When a selenium dopant on an oxygen site in beta-Ga2O3 (threefold-coordinated O site with two octahedral Ga neighbors, neutral charge state) is calculated with PBEsol, the minimum selenium–gallium separation r_min is 2.28 Å, the bond-stretching force constant k between Se and its nearest Ga neighbor is 10.5 eV/Å², the 2nd to 3rd shortest Se–Ga interatomic distance is 2.36 Å and the k_stretch(Se–Ga) for the 2nd–3rd closest Ga atoms to Se is 8.0 eV/Å².
We ran r2SCAN on a selenium dopant on a nitrogen site in wurtzite GaN (net charge +1 e) and found that its selenium–gallium distance for the 3 closest gallium neighbors is 2.31 Å, its Se–Ga stretching force constant for the 3 nearest Ga neighbors is 9.2 eV/Å², its 4th shortest Se–Ga interatomic distance is 2.34 Å and its Se–Ga stretching force constant for the 4th nearest Ga atom is 8.3 eV/Å².